First-principles data

Co2ZrSi2 in I4/mmm, Cd substituting for Co, 25% Cd / HSE06 hybrid DFT / average DOS within approximately ±0.4 eV of the Fermi level: 0.325 states/eV per atom
tetragonal Ge2MoSi4W2 in I4mm, neutral tungsten-on-germanium antisite (W_Ge) (next to 4 Mo, 5 Si and 1 W), 36-atom supercell / BEEF-vdW / average DOS within approximately ±0.4 eV of the Fermi level: 0.271 states/eV per atom
monoclinic Ge4NiPd3 in Pm, neutral vacant palladium site (Va_Pd) (site 3 of 3), 32-atom supercell / TASK / average DOS within approximately ±0.4 eV of the Fermi level: 0.280 states/eV per atom
tetragonal CHf4N4Ti in I4/m / vdW-DF3-opt2 / average DOS within approximately ±0.4 eV of the Fermi level: 0.317 states/eV per atom
NbVMnSe4 in P1, Cl substituting for Se (next to 1 Mn, 1 Nb and 2 V), 1 in 16 / r2SCAN meta-GGA (remark: doubtful: the cells may differ in a second way, such as a distortion that only some of them made, so their differences needn't come from the stated change) / average DOS within approximately ±0.4 eV of the Fermi level: 0.274 states/eV per atom
tetragonal Nb4Si3W in I4/mcm / r²SCAN+SOC / average DOS within approximately ±0.4 eV of the Fermi level: 0.534 states/eV per atom
tetragonal Au2PtY in I-4m2, neutral yttrium-on-gold antisite (Y_Au) (site 2 of 2), 36-atom supercell / GGA-PBEsol / average DOS within approximately ±0.4 eV of the Fermi level: 0.353 states/eV per atom
tetragonal CrN4Ti2Zr in P4/mmm, neutral titanium-on-zirconium antisite (Ti_Zr), 32-atom supercell / AM05 / average DOS within approximately ±0.4 eV of the Fermi level: 0.442 states/eV per atom / spin polarization near the Fermi level: 6.27 % / maximum spin magnetic moment on a single atom: 2.563 μB
tetragonal BiCaIn2 in P4/mmm, neutral vacant calcium site (Va_Ca), 32-atom supercell / HSE06 hybrid DFT (remark: doubtful) / average DOS within approximately ±0.4 eV of the Fermi level: 0.405 states/eV per atom
tetragonal Mo5W4 in I4/mmm, tungsten-site rhenium (Re_W), substitution level 1/12 / TPSS / average DOS within approximately ±0.4 eV of the Fermi level: 0.610 states/eV per atom
trigonal C5Si3TiW in P3m1, neutral vacant silicon site (Va_Si) (site 3 of 3), 40-atom supercell / r²SCAN+SOC / average DOS within approximately ±0.4 eV of the Fermi level: 0.262 states/eV per atom
δ-CuTi in P4/mmm / OFR2 / average DOS within approximately ±0.4 eV of the Fermi level: 1.201 states/eV per atom